Relaxed structures from a DFT study of interstitial H in amorphous SnO2

They can include metastable forms and reference structures, such as a clean host or a free molecule. Learned potentials proposed many of the starting structures, and made any amorphous part.

A periodic cell (1 H, 104 O and 52 Sn atoms, charge +1), relaxed in r2SCAN:
157
Lattice="12.6788 0 0 0 12.6788 0 0 0 12.6788" pbc="T T T"
O 8.681 4.742 0.324
O 10.527 7.861 0.254
O 1.038 10.576 0.366
Sn 2.236 1.5 0.485
O 10.816 2.7 0.719
Sn 4.137 4.047 0.841
Sn 1.91 8.972 1.127
O 11.601 5.705 1.428
O 0.26 7.835 1.355
O 9.07 11.749 1.382
O 8.209 9.071 1.463
O 3.752 9.752 1.547
O 6.11 10.895 1.491
Sn 4.171 11.7 1.537
O 0.803 2.646 1.594
Sn 10.098 4.414 1.59
Sn 0.838 4.663 1.63
O 12.203 12.498 1.648
O 6.752 6.686 1.69
Sn 6.17 8.875 1.685
O 3.543 2.416 1.855
O 2.351 12.665 1.855
O 5.39 0.549 1.976
O 2.775 5.071 1.982
Sn 7.296 12.576 2.014
Sn 11.737 1.715 2.32
O 5.652 3.888 2.33
O 2.659 7.813 2.745
Sn 9.364 10.128 2.815
O 8.645 4.333 2.945
O 11.499 3.672 2.996
O 7.238 1.704 3.117
Sn 12.053 7.353 3.084
O 1.514 10.079 3.124
Sn 0.963 11.953 3.125
Sn 5.15 2.116 3.159
Sn 6.815 5.306 3.225
O 10.335 8.358 3.178
O 9.97 1.366 3.283
O 0.641 5.672 3.44
O 5.494 8.886 3.597
O 4.103 11.345 3.612
Sn 3.005 6.115 3.787
O 10.814 11.143 3.807
O 7.997 11.652 3.753
O 0.049 0.895 3.874
O 5.06 6.054 3.85
Sn 3.398 9.411 3.868
Sn 8.601 2.727 4.225
O 10.776 6.162 4.262
O 7.518 6.81 4.371
O 8.48 9.276 4.479
O 0.142 8.171 4.702
O 4.596 1.421 4.849
O 2.856 4.504 4.849
Sn 11.899 4.578 4.827
Sn 10.06 12.637 4.857
O 7.169 3.993 5.036
Sn 9.337 7.456 4.952
O 1.973 12.511 4.965
O 3.558 7.725 5.116
Sn 5.633 7.496 5.209
O 10.149 3.664 5.342
Sn 3.956 12.293 5.43
O 0.426 3.148 5.529
Sn 7.428 10.631 5.487
O 8.837 1.386 5.689
Sn 0.75 1.184 5.848
O 3.37 10.255 5.814
O 11.385 0.914 6.091
H 0.711 6.426 6.113
O 5.905 11.77 6.055
O 0.381 5.523 6.277
O 6.556 8.989 6.277
O 9.11 11.446 6.308
Sn 12.262 9.032 6.359
O 12.573 10.961 6.415
O 10.323 8.39 6.546
O 2.512 2.164 6.588
Sn 2.007 4.144 6.61
O 5.895 6.063 6.604
O 8.948 6.18 6.613
Sn 10.243 2.447 6.944
Sn 7.422 4.821 6.935
O 1.32 8.081 7.088
O 4.019 0.135 7.502
O 2.892 5.677 7.467
O 4.612 7.931 7.47
Sn 3.031 9.156 7.472
O 0.859 0.602 7.812
O 8.454 3.285 7.766
O 11.532 3.662 7.811
O 7.421 0.643 8.016
Sn 5.845 12.132 8.117
Sn 9.595 7.307 8.303
O 7.352 10.653 8.258
Sn 9.02 11.933 8.308
O 10.009 1.135 8.437
Sn 4.565 6.061 8.366
O 11.566 6.739 8.424
Sn 6.253 8.87 8.38
Sn 0.226 11.47 8.351
Sn 2.766 1.518 8.538
O 5.942 4.515 8.48
O 12.384 9.291 8.513
O 4.728 10.282 8.538
O 2.138 10.674 8.493
O 7.658 7.575 8.563
O 1.912 3.33 8.782
O 10.757 11.159 8.818
Sn 0.752 7.565 9.055
O 9.405 5.436 9.183
Sn 11.516 4.872 9.333
Sn 8.404 1.936 9.385
O 2.675 8.087 9.399
O 0.772 5.662 9.658
O 4.327 2.113 9.753
O 5.303 7.447 9.907
O 2.354 0.271 10.035
O 9.812 8.524 10.009
Sn 3.431 11.342 9.976
O 3.778 5.031 10.106
O 5.333 12.24 10.11
Sn 11.358 9.729 10.237
O 8.548 12.662 10.193
Sn 5.385 3.737 10.299
O 6.815 2.243 10.425
O 0.115 11.201 10.412
O 12.533 3.381 10.52
O 9.672 3.053 10.628
Sn 1.853 4.271 10.586
O 12.605 8.154 10.871
O 6.873 4.929 11.034
Sn 8.927 5.117 11.091
O 10.96 5.518 11.24
Sn 3.883 8.169 11.168
O 3.726 10.116 11.411
Sn 5.565 1.004 11.521
Sn 11.375 2.191 11.528
O 7.976 10.237 11.523
O 8.123 7.023 11.599
O 10.705 0.368 11.855
O 10.668 10.527 12.004
Sn 8.914 11.92 11.996
O 0.539 1.037 12.091
Sn 9.019 8.713 12.112
O 5.239 2.899 12.224
O 2.58 3.277 12.188
Sn 12.107 6.84 12.338
O 0.874 5.335 12.391
Sn 6.421 6.37 12.402
O 2.442 7.711 12.368
Sn 12.385 11.832 12.358
O 3.881 0.226 12.467
O 5.606 8.244 12.52
O 7.239 0.392 12.641
O 4.612 5.665 12.563

A periodic cell (1 H, 104 O and 52 Sn atoms, charge +1), relaxed in HSE06:
157
Lattice="12.6788 0 0 0 12.6788 0 0 0 12.6788" pbc="T T T"
O 8.706 4.71 0.32
O 10.535 7.894 0.254
O 1.011 10.564 0.361
Sn 2.24 1.513 0.486
O 10.839 2.693 0.731
Sn 4.143 4.035 0.838
Sn 1.888 8.978 1.133
O 11.579 5.701 1.433
O 0.25 7.829 1.377
O 9.049 11.74 1.38
O 8.201 9.072 1.479
O 3.71 9.771 1.543
O 6.082 10.883 1.45
Sn 4.165 11.698 1.525
O 0.811 2.664 1.606
Sn 10.107 4.394 1.591
Sn 0.843 4.678 1.628
O 6.759 6.661 1.678
Sn 6.178 8.878 1.665
O 12.234 12.514 1.655
O 3.564 2.409 1.841
O 2.362 12.673 1.843
O 5.393 0.525 1.99
O 2.781 5.062 1.984
Sn 7.282 12.545 1.999
Sn 11.755 1.715 2.331
O 5.661 3.872 2.334
O 2.641 7.821 2.756
O 8.648 4.308 2.934
Sn 9.327 10.117 2.85
O 11.49 3.66 3
O 7.251 1.676 3.118
Sn 5.172 2.099 3.146
Sn 12.037 7.354 3.099
O 1.514 10.099 3.134
Sn 0.998 11.973 3.123
Sn 6.833 5.295 3.207
O 10.321 8.355 3.199
O 9.994 1.367 3.303
O 0.614 5.667 3.425
O 5.482 8.854 3.548
O 4.098 11.334 3.609
O 7.914 11.569 3.715
O 5.082 6.031 3.845
Sn 3.039 6.125 3.763
O 10.755 11.16 3.808
O 0.049 0.879 3.887
Sn 3.4 9.411 3.856
Sn 8.609 2.716 4.219
O 10.777 6.162 4.283
O 7.534 6.798 4.359
O 8.499 9.265 4.545
O 0.111 8.175 4.713
O 4.586 1.408 4.818
O 2.836 4.543 4.837
Sn 11.903 4.572 4.811
Sn 10.103 12.661 4.882
O 7.191 3.994 5.033
Sn 9.344 7.444 4.973
O 1.987 12.534 4.963
O 3.597 7.723 5.088
Sn 5.654 7.486 5.174
O 10.161 3.661 5.343
Sn 3.962 12.286 5.419
O 0.43 3.15 5.527
Sn 7.432 10.638 5.502
O 8.857 1.396 5.683
O 3.353 10.245 5.805
Sn 0.763 1.194 5.854
O 5.905 11.776 6.046
O 11.401 0.94 6.105
H 0.695 6.411 6.12
O 6.5 9.007 6.245
O 0.377 5.506 6.269
O 9.1 11.483 6.3
Sn 12.258 9.013 6.381
O 12.564 10.933 6.436
O 2.506 2.188 6.599
Sn 2.011 4.154 6.585
O 5.912 6.094 6.609
O 8.92 6.192 6.636
O 10.338 8.358 6.57
Sn 7.413 4.821 6.924
Sn 10.235 2.468 6.952
O 1.307 8.072 7.106
O 4.027 0.143 7.481
O 2.914 5.636 7.479
O 4.583 7.933 7.489
Sn 3.013 9.15 7.463
O 0.881 0.576 7.793
O 8.443 3.293 7.769
O 11.504 3.662 7.853
O 7.424 0.64 8.033
Sn 5.846 12.146 8.097
O 7.348 10.665 8.211
Sn 9.591 7.304 8.323
Sn 6.234 8.883 8.336
Sn 0.233 11.462 8.349
Sn 9.019 11.938 8.307
O 9.99 1.139 8.419
Sn 4.566 6.069 8.376
Sn 2.78 1.527 8.532
O 5.95 4.546 8.484
O 11.562 6.737 8.453
O 12.389 9.286 8.533
O 4.737 10.296 8.518
O 2.143 10.663 8.487
O 7.671 7.652 8.568
O 1.898 3.308 8.806
O 10.749 11.148 8.803
Sn 0.741 7.566 9.083
O 9.403 5.449 9.208
Sn 8.407 1.934 9.386
Sn 11.516 4.88 9.357
O 2.653 8.092 9.406
O 4.351 2.124 9.707
O 0.774 5.66 9.673
O 5.278 7.454 9.903
Sn 3.452 11.343 9.938
O 2.385 0.265 10.006
O 9.826 8.523 10.025
O 3.784 5.015 10.103
O 5.332 12.259 10.085
Sn 11.36 9.74 10.241
O 8.58 12.661 10.196
Sn 5.392 3.735 10.287
O 6.82 2.243 10.421
O 0.1 11.221 10.398
O 9.67 3.045 10.631
O 12.52 3.397 10.553
Sn 1.859 4.262 10.576
O 12.589 8.15 10.885
O 6.873 4.925 11.047
Sn 8.923 5.111 11.102
O 10.95 5.529 11.248
Sn 3.873 8.188 11.156
O 3.746 10.128 11.37
Sn 5.571 1.001 11.511
Sn 11.369 2.198 11.538
O 8.004 10.236 11.541
O 8.126 7.009 11.63
O 10.714 0.382 11.873
O 10.686 10.557 11.991
Sn 8.927 11.921 12.002
O 0.553 1.036 12.102
Sn 9.022 8.701 12.103
O 5.218 2.889 12.196
O 2.569 3.289 12.193
O 0.861 5.358 12.412
Sn 6.41 6.365 12.402
Sn 12.091 6.842 12.355
O 2.454 7.745 12.373
Sn 12.39 11.843 12.359
O 3.895 0.246 12.475
O 5.595 8.227 12.528
O 7.228 0.376 12.629
O 4.619 5.643 12.573

A periodic cell (104 O and 52 Sn atoms), relaxed in r2SCAN:
156
Lattice="12.6788 0 0 0 12.6788 0 0 0 12.6788" pbc="T T T"
O 10.54 7.871 0.235
O 8.704 4.767 0.335
O 1.05 10.583 0.343
Sn 2.231 1.501 0.502
O 10.81 2.699 0.744
Sn 4.143 4.042 0.866
Sn 1.922 8.978 1.114
O 0.265 7.85 1.333
O 11.606 5.714 1.419
O 8.192 9.078 1.444
O 9.067 11.751 1.373
O 3.773 9.759 1.524
O 6.106 10.908 1.457
Sn 4.17 11.712 1.535
O 0.805 2.638 1.632
Sn 10.104 4.424 1.621
O 12.209 12.513 1.626
Sn 0.84 4.663 1.655
O 6.771 6.69 1.705
Sn 6.153 8.891 1.668
O 3.544 2.412 1.882
O 2.346 12.668 1.865
O 5.389 0.556 1.987
O 2.781 5.071 1.985
Sn 7.291 12.578 2.003
O 5.66 3.883 2.347
Sn 11.738 1.728 2.353
O 2.691 7.831 2.725
Sn 9.343 10.115 2.811
O 11.496 3.695 3.015
O 8.63 4.325 2.954
O 7.237 1.694 3.133
Sn 12.043 7.35 3.06
O 10.299 8.332 3.131
O 1.558 10.097 3.084
Sn 0.944 11.942 3.114
Sn 5.151 2.116 3.179
Sn 6.806 5.308 3.241
O 9.963 1.367 3.291
O 0.673 5.719 3.417
O 5.508 8.901 3.589
O 4.124 11.355 3.607
O 7.955 11.611 3.721
Sn 2.969 6.141 3.79
O 5.051 6.079 3.835
O 10.792 11.131 3.785
O 12.608 0.777 3.917
Sn 3.415 9.424 3.859
Sn 8.599 2.719 4.237
O 10.767 6.157 4.233
O 7.516 6.807 4.386
O 8.494 9.269 4.498
O 0.129 8.331 4.57
O 4.596 1.437 4.875
O 2.925 4.532 4.852
Sn 11.896 4.597 4.904
Sn 9.346 7.445 4.941
O 1.989 12.563 4.933
Sn 10.12 12.636 4.866
O 7.16 3.983 5.048
O 3.56 7.753 5.111
Sn 5.628 7.496 5.207
O 0.463 3.073 5.301
O 10.132 3.655 5.362
Sn 3.956 12.303 5.43
Sn 7.427 10.634 5.477
O 8.847 1.362 5.687
O 3.368 10.28 5.805
Sn 0.758 1.196 5.859
O 11.391 0.899 6.15
O 5.906 11.778 6.053
O 0.322 5.472 6.287
O 6.54 9 6.267
Sn 12.306 8.961 6.328
O 9.111 11.447 6.298
O 12.574 10.912 6.39
Sn 1.905 4.241 6.53
O 10.354 8.352 6.532
O 5.888 6.054 6.6
O 8.954 6.16 6.608
O 2.454 2.259 6.653
Sn 7.42 4.819 6.943
Sn 10.222 2.43 6.957
O 1.361 8.099 7.07
O 4.014 0.163 7.499
O 2.865 5.653 7.528
O 4.615 7.926 7.458
Sn 3.046 9.167 7.46
O 0.885 0.565 7.803
O 8.44 3.272 7.774
O 11.545 3.569 7.861
O 7.414 0.641 8.019
Sn 5.836 12.135 8.113
Sn 9.611 7.29 8.292
O 7.348 10.651 8.251
Sn 0.217 11.438 8.313
Sn 9.017 11.922 8.304
Sn 4.553 6.053 8.363
O 11.573 6.721 8.429
Sn 6.255 8.863 8.372
O 9.993 1.118 8.451
O 5.947 4.521 8.495
O 7.674 7.579 8.531
O 12.391 9.264 8.499
O 4.727 10.283 8.522
O 2.141 10.671 8.489
Sn 2.759 1.548 8.566
O 10.754 11.136 8.803
O 1.895 3.297 8.922
Sn 0.776 7.533 9.007
O 9.412 5.419 9.175
Sn 11.539 4.856 9.322
Sn 8.396 1.925 9.396
O 2.689 8.078 9.392
O 0.774 5.662 9.688
O 4.36 2.101 9.782
O 5.318 7.456 9.886
O 9.82 8.515 9.999
Sn 3.425 11.337 9.968
O 2.373 0.275 10.053
O 3.794 5.048 10.141
O 5.333 12.226 10.109
Sn 11.379 9.707 10.226
O 8.535 12.646 10.191
Sn 5.39 3.75 10.321
O 6.825 2.254 10.446
O 0.116 11.2 10.39
O 9.652 3.046 10.649
O 12.506 3.405 10.573
Sn 1.853 4.285 10.644
O 12.63 8.141 10.849
O 6.89 4.925 11.05
Sn 8.945 5.114 11.092
O 10.965 5.536 11.225
Sn 3.894 8.158 11.152
O 3.738 10.106 11.396
Sn 5.546 1.012 11.504
Sn 11.358 2.196 11.549
O 7.976 10.231 11.51
O 8.129 7.022 11.589
O 10.7 0.367 11.844
O 10.673 10.527 11.985
Sn 8.909 11.915 11.993
O 0.542 1.047 12.09
Sn 9.026 8.711 12.096
O 5.245 2.901 12.244
O 2.587 3.279 12.235
Sn 12.121 6.843 12.323
Sn 12.389 11.838 12.337
O 0.887 5.331 12.408
Sn 6.448 6.357 12.428
O 2.462 7.706 12.366
O 3.876 0.234 12.476
O 5.616 8.229 12.509
O 7.231 0.395 12.632
O 4.638 5.656 12.591

A periodic cell (104 O and 52 Sn atoms), relaxed in HSE06:
156
Lattice="12.6788 0 0 0 12.6788 0 0 0 12.6788" pbc="T T T"
O 10.544 7.904 0.246
O 8.731 4.742 0.328
O 1.02 10.574 0.336
Sn 2.233 1.515 0.511
O 10.824 2.686 0.759
Sn 4.16 4.025 0.869
Sn 1.9 8.987 1.109
O 0.256 7.844 1.348
O 11.597 5.698 1.412
O 6.074 10.899 1.411
O 9.043 11.746 1.372
O 8.185 9.081 1.462
O 3.726 9.787 1.516
Sn 4.162 11.716 1.524
O 0.809 2.659 1.648
Sn 10.113 4.403 1.617
Sn 0.855 4.679 1.64
Sn 6.163 8.901 1.647
O 12.239 12.532 1.633
O 6.792 6.662 1.695
O 2.352 -0.001 1.858
O 3.566 2.405 1.882
O 5.39 0.532 2.012
O 2.794 5.073 1.968
Sn 7.274 12.547 1.988
Sn 11.754 1.726 2.367
O 5.673 3.865 2.358
O 2.672 7.849 2.721
O 8.635 4.297 2.94
Sn 9.304 10.103 2.851
O 11.478 3.683 3.017
O 7.249 1.663 3.141
Sn 12.035 7.353 3.073
O 1.549 10.117 3.099
Sn 0.974 11.962 3.117
Sn 5.171 2.101 3.177
Sn 6.831 5.298 3.224
O 10.293 8.335 3.158
O 9.986 1.37 3.313
O 0.663 5.719 3.388
O 5.491 8.873 3.535
O 4.112 11.349 3.605
Sn 3.01 6.159 3.737
O 7.857 11.514 3.68
O 5.078 6.067 3.815
Sn 3.413 9.43 3.842
O 10.729 11.152 3.79
O 12.59 0.745 3.938
Sn 8.608 2.708 4.233
O 10.772 6.155 4.24
O 7.534 6.797 4.374
O 0.103 8.326 4.585
O 8.517 9.258 4.571
O 2.939 4.564 4.799
O 4.583 1.429 4.856
Sn 11.895 4.579 4.874
O 2.001 12.596 4.934
Sn 10.175 12.667 4.894
O 7.185 3.986 5.045
Sn 9.357 7.433 4.959
O 3.592 7.749 5.071
O 0.49 3.066 5.245
Sn 5.646 7.487 5.168
O 10.144 3.653 5.365
Sn 3.959 12.297 5.422
Sn 7.433 10.642 5.498
O 8.873 1.374 5.686
O 3.348 10.271 5.794
Sn 0.772 1.214 5.873
O 5.904 11.785 6.045
O 11.411 0.941 6.172
O 6.479 9.018 6.233
O 0.313 5.439 6.257
Sn 12.306 8.941 6.346
O 9.105 11.489 6.29
Sn 1.919 4.262 6.443
O 12.564 10.883 6.411
O 5.903 6.083 6.599
O 8.931 6.17 6.627
O 10.375 8.315 6.553
O 2.423 2.305 6.7
Sn 7.41 4.822 6.932
Sn 10.211 2.457 6.972
O 1.349 8.087 7.095
Sn 3.028 9.159 7.447
O 4.017 0.174 7.484
O 2.891 5.567 7.533
O 4.581 7.919 7.467
O 0.912 0.534 7.786
O 8.426 3.282 7.778
O 11.518 3.576 7.901
O 7.413 0.638 8.037
Sn 5.835 12.147 8.092
O 7.341 10.66 8.197
Sn 9.611 7.286 8.31
Sn 6.234 8.867 8.325
Sn 0.225 11.427 8.314
Sn 9.014 11.927 8.302
O 9.972 1.124 8.438
Sn 4.547 6.053 8.367
O 5.952 4.55 8.497
O 11.572 6.72 8.455
O 7.693 7.654 8.525
O 12.394 9.262 8.52
O 4.733 10.289 8.494
O 2.144 10.65 8.485
Sn 2.77 1.554 8.588
O 10.743 11.127 8.788
O 1.868 3.225 9.045
Sn 0.763 7.541 9.045
O 9.412 5.43 9.195
Sn 11.545 4.866 9.347
Sn 8.395 1.923 9.399
O 2.672 8.071 9.4
O 0.783 5.659 9.692
O 4.398 2.097 9.756
O 5.299 7.469 9.869
Sn 3.449 11.323 9.929
O 2.408 0.251 10.036
O 9.834 8.513 10.015
O 3.802 5.038 10.14
O 5.337 12.231 10.083
Sn 11.374 9.724 10.229
O 8.562 12.643 10.194
Sn 5.397 3.752 10.313
O 6.833 2.258 10.449
O 0.096 11.222 10.377
O 12.47 3.441 10.63
O 9.641 3.039 10.655
Sn 1.854 4.295 10.673
O 12.612 8.145 10.867
O 6.893 4.925 11.058
Sn 8.943 5.109 11.098
Sn 3.89 8.169 11.139
O 10.951 5.567 11.227
O 3.761 10.108 11.356
Sn 5.543 1.011 11.482
O 8 10.228 11.531
Sn 11.341 2.202 11.561
O 8.133 7.012 11.615
O 10.705 0.378 11.861
O 10.686 10.555 11.973
Sn 8.913 11.917 12
O 0.555 1.05 12.104
Sn 9.031 8.701 12.089
O 5.229 2.892 12.22
O 2.578 3.298 12.269
Sn 12.1 6.851 12.338
Sn 12.392 11.853 12.338
O 0.884 5.36 12.414
Sn 6.446 6.348 12.434
O 2.477 7.737 12.367
O 3.888 0.26 12.489
O 5.606 8.208 12.521
O 7.211 0.377 12.619
O 4.656 5.63 12.601

A periodic cell (1 H, 104 O and 52 Sn atoms, charge +1), relaxed in r2SCAN:
157
Lattice="12.6788 0 0 0 12.6788 0 0 0 12.6788" pbc="T T T"
O 10.566 7.927 0.182
O 8.714 4.746 0.356
Sn 2.231 1.501 0.506
O 10.846 2.743 0.745
Sn 4.133 4.058 0.826
O 0.677 10.609 0.756
Sn 1.875 8.967 1.25
O 9.051 11.723 1.33
O 0.247 7.817 1.404
O 8.205 9.064 1.406
O 11.947 12.634 1.449
O 11.604 5.732 1.455
O 6.668 6.737 1.495
O 3.708 9.797 1.534
O 6.098 10.905 1.504
O 0.826 2.647 1.621
Sn 10.12 4.439 1.628
Sn 6.166 8.871 1.632
Sn 4.144 11.736 1.579
Sn 0.848 4.677 1.663
O 2.25 12.619 1.817
O 3.562 2.415 1.867
O 5.394 0.559 2.011
O 2.789 5.056 2.012
Sn 7.3 12.568 1.995
O 5.679 3.9 2.275
Sn 11.763 1.771 2.352
Sn 0.62 11.687 2.658
O 2.731 7.823 2.809
Sn 9.382 10.058 2.751
O 11.579 3.707 3.046
O 8.648 4.379 2.962
Sn 6.819 5.393 3.02
O 7.25 1.713 3.097
Sn 12.037 7.297 3.126
O 10.258 8.234 3.104
Sn 5.182 2.155 3.16
O 1.581 10.065 3.162
O 9.971 1.424 3.251
O 0.707 5.705 3.459
O 5.521 8.872 3.557
O 10.873 11.124 3.639
O 4.193 11.363 3.63
O 0.004 0.608 3.759
Sn 2.992 6.112 3.824
O 5.071 6.061 3.784
O 8.094 11.689 3.752
Sn 3.474 9.441 3.894
Sn 8.575 2.76 4.231
O 10.825 6.126 4.34
O 7.546 6.807 4.272
O 8.518 9.287 4.465
O 0.028 8.429 4.572
Sn 10.02 12.62 4.718
O 4.631 1.508 4.895
O 2.932 4.549 4.937
Sn 9.362 7.43 4.935
O 7.146 3.978 5.044
Sn 11.979 4.524 4.959
O 2.144 12.667 5.021
Sn 5.699 7.452 5.14
O 3.643 7.761 5.21
O 10.173 3.636 5.327
Sn 4.018 12.295 5.447
O 0.581 2.953 5.528
Sn 7.501 10.648 5.499
O 8.82 1.369 5.643
Sn 0.63 0.965 5.713
O 3.45 10.263 5.819
O 11.318 0.853 6.024
H 3.72 2.314 5.998
O 5.975 11.803 6.034
O 6.572 8.982 6.214
O 9.225 11.443 6.25
O 0.363 5.447 6.318
Sn 12.272 9.051 6.346
O 12.656 10.996 6.43
O 10.316 8.391 6.548
O 5.885 6.086 6.607
O 8.875 6.211 6.611
O 3.1 2.544 6.748
Sn 1.957 4.277 6.669
Sn 10.209 2.418 6.913
Sn 7.379 4.792 6.912
O 1.321 8.076 7.015
Sn 3.048 9.043 7.367
O 4.102 0.164 7.522
O 2.862 5.79 7.579
O 0.991 0.643 7.701
O 4.684 7.949 7.682
O 8.445 3.281 7.761
O 11.476 3.619 7.823
O 7.502 0.671 7.96
O 7.489 10.681 8.101
Sn 5.939 12.176 8.111
Sn 9.568 7.293 8.291
Sn 6.358 8.954 8.269
Sn 9.145 11.964 8.252
O 10.056 1.153 8.447
Sn 4.567 6.048 8.448
O 11.538 6.722 8.415
O 2.248 10.622 8.404
Sn 0.38 11.488 8.354
Sn 2.828 1.542 8.538
O 5.924 4.496 8.477
O 12.433 9.278 8.475
O 4.882 10.342 8.516
O 7.616 7.576 8.657
O 1.833 3.278 8.756
O 10.885 11.221 8.82
Sn 0.754 7.493 8.959
O 9.373 5.447 9.202
Sn 11.482 4.862 9.319
Sn 8.423 1.939 9.386
O 2.646 8.066 9.385
O 0.75 5.628 9.66
O 4.306 2.068 9.844
O 2.329 0.196 9.926
O 9.799 8.567 9.944
Sn 3.516 11.337 9.866
O 3.743 4.903 10.093
O 5.388 12.244 10.112
O 8.529 12.626 10.129
O 5.215 7.224 10.181
Sn 11.402 9.697 10.181
Sn 5.393 3.703 10.307
O 6.807 2.208 10.396
O 0.232 11.118 10.426
O 12.512 3.388 10.516
O 9.645 3.075 10.641
Sn 1.823 4.218 10.573
O 12.608 8.113 10.808
O 6.864 4.909 11.033
Sn 8.91 5.138 11.13
O 10.953 5.527 11.243
Sn 3.736 8.215 11.174
O 3.569 10.161 11.369
Sn 5.547 1.004 11.536
Sn 11.345 2.242 11.546
O 7.948 10.227 11.487
O 8.088 7.038 11.569
O 10.666 0.411 11.7
O 10.66 10.572 11.896
Sn 8.886 11.915 11.946
O 0.555 1.054 12.04
Sn 6.225 6.523 12.1
Sn 9.016 8.71 12.05
O 5.259 2.902 12.24
O 2.569 3.257 12.194
Sn 12.314 11.895 12.231
Sn 12.135 6.846 12.328
O 0.869 5.321 12.412
O 2.306 7.796 12.403
O 3.877 0.239 12.492
O 4.514 5.693 12.548
O 5.488 8.383 12.482
O 7.232 0.394 12.625

A periodic cell (1 H, 104 O and 52 Sn atoms, charge +1), relaxed in HSE06:
157
Lattice="12.6788 0 0 0 12.6788 0 0 0 12.6788" pbc="T T T"
O 10.542 7.919 0.223
O 8.715 4.699 0.335
Sn 2.204 1.5 0.514
O 10.848 2.756 0.745
Sn 4.104 4.044 0.789
O 0.65 10.64 0.76
Sn 1.787 9.005 1.324
O 9.034 11.75 1.298
O 11.966 0.001 1.428
O 8.249 9.096 1.447
O 11.579 5.726 1.464
O 6.742 6.713 1.516
O 0.178 7.848 1.483
O 6.082 10.894 1.482
Sn 4.152 11.751 1.53
O 0.81 2.653 1.622
Sn 10.108 4.445 1.614
Sn 6.256 8.867 1.644
O 3.618 9.845 1.568
Sn 0.793 4.681 1.664
O 3.57 2.408 1.832
O 2.258 12.629 1.806
O 5.411 0.57 1.948
O 2.746 5.027 1.983
Sn 7.297 12.553 1.962
O 5.656 3.916 2.267
Sn 11.758 1.789 2.35
Sn 0.623 11.73 2.633
Sn 9.373 10.078 2.815
O 8.645 4.371 2.942
O 2.689 7.856 2.893
O 11.588 3.72 3.04
Sn 6.82 5.378 3.035
O 7.253 1.711 3.077
Sn 5.199 2.154 3.101
O 9.972 1.462 3.246
Sn 12.052 7.342 3.227
O 10.275 8.274 3.192
O 1.535 10.104 3.187
O 0.702 5.726 3.447
O 5.5 8.865 3.498
O 10.857 11.179 3.613
O 4.219 11.429 3.576
Sn 2.982 6.087 3.736
O 5.05 6.102 3.74
O 8.081 11.666 3.719
O 12.663 0.611 3.753
Sn 3.505 9.519 3.809
Sn 8.55 2.785 4.221
O 7.575 6.837 4.221
O 10.839 6.145 4.379
O 8.529 9.307 4.551
Sn 10.041 -0.001 4.696
O 0.017 8.46 4.689
O 4.635 1.562 4.838
O 2.934 4.593 4.907
O 2.16 0.069 4.987
O 7.144 4.041 5.019
Sn 11.969 4.514 4.955
Sn 9.373 7.446 4.974
Sn 5.742 7.466 5.062
O 10.169 3.644 5.311
O 3.698 7.864 5.261
Sn 4.032 12.366 5.377
O 0.606 2.96 5.503
O 8.812 1.41 5.62
Sn 7.54 10.705 5.552
Sn 0.626 0.984 5.7
O 3.413 10.345 5.711
O 11.321 0.908 6.001
H 3.742 2.389 5.998
O 5.987 11.87 5.963
O 6.45 9.053 6.127
O 9.282 11.529 6.2
O 0.354 5.411 6.31
Sn 12.29 9.05 6.479
Sn 1.971 4.29 6.624
O 5.946 6.234 6.578
O 8.856 6.25 6.629
O 10.337 8.399 6.604
O 0.146 10.959 6.589
O 3.16 2.617 6.766
Sn 10.159 2.45 6.903
Sn 7.299 4.865 6.923
Sn 3.079 8.887 7.013
O 1.326 7.984 7.093
O 4.13 0.201 7.445
O 1.069 0.651 7.643
O 2.878 5.753 7.553
O 8.357 3.317 7.747
O 11.405 3.632 7.837
O 7.526 0.67 7.935
O 4.619 7.999 7.891
O 7.559 10.682 7.878
Sn 5.958 12.222 8.028
Sn 6.392 8.956 8.136
Sn 9.173 11.963 8.23
Sn 9.585 7.296 8.311
O 10.028 1.174 8.421
O 2.429 10.263 8.42
Sn 0.767 11.469 8.436
Sn 2.85 1.513 8.496
O 5.785 4.655 8.502
O 11.543 6.729 8.452
O 5.07 10.419 8.451
O 12.524 9.23 8.554
O 7.662 7.681 8.691
O 1.822 3.197 8.793
Sn 4.317 6.162 8.751
O 10.784 11.077 8.78
Sn 0.794 7.456 9.066
O 9.355 5.456 9.212
Sn 11.451 4.874 9.321
Sn 8.397 1.934 9.362
O 0.708 5.547 9.643
O 2.344 12.572 9.645
O 2.705 7.561 9.658
Sn 3.69 11.146 9.794
O 4.24 2.033 9.863
O 9.852 8.499 10.008
Sn 11.399 9.718 10.144
O 5.393 12.276 10.059
O 8.532 12.629 10.11
O 3.671 4.831 10.216
O 6.745 2.189 10.309
Sn 5.371 3.692 10.257
O 5.22 7.157 10.359
O 0.208 11.14 10.392
O 12.446 3.358 10.525
O 9.582 3.057 10.638
Sn 1.75 4.142 10.579
O 12.606 8.109 10.864
O 6.848 4.871 11.061
Sn 8.885 5.131 11.126
O 10.924 5.518 11.248
O 3.627 10.05 11.336
Sn 3.728 8.094 11.361
Sn 5.523 1.001 11.51
Sn 11.262 2.251 11.541
O 7.974 10.204 11.5
O 8.087 7.019 11.599
O 10.659 0.416 11.7
O 10.684 10.589 11.871
Sn 8.878 11.908 11.926
O 0.597 1.017 12.005
Sn 9.047 8.688 12.012
O 5.226 2.902 12.192
O 2.522 3.243 12.208
Sn 6.248 6.483 12.156
Sn 12.306 11.908 12.215
O 0.818 5.322 12.43
Sn 12.096 6.844 12.36
O 3.862 0.235 12.463
O 7.202 0.377 12.579
O 4.514 5.73 12.645
O 2.262 7.803 12.556
O 5.491 8.342 12.583
